DFT results

amorphous SiO2 of ordinary density, built by bond switching, one Ne atom, at one cell's bottleneck, in a ring of 7 Si and 7 O atoms, centred 2.39 Å from the nearest atom of the undisturbed glass, closest contact Ne to O 2.49 Å
functional: transition-state theory on r2SCAN+rVV10
remark: this method missed its lab check on average over such films; the glass is a bond-switching model; the top is approximate, as no saddle converged; uncertain by an order of magnitude or more; this model of silica is too open, and so too permeable
log10(P in mol/m/s/Pa) for the given cell, dilute-gas regime, 25 °C: -15.8
log10(P in mol/m/s/Pa) for the given cell, dilute-gas regime, 200 °C: -15.0
log10(P in mol/m/s/Pa) for the given cell, dilute-gas regime, 400 °C: -14.6
log10(P in mol/m/s/Pa) for the given cell, dilute-gas regime, 900 °C: -14.2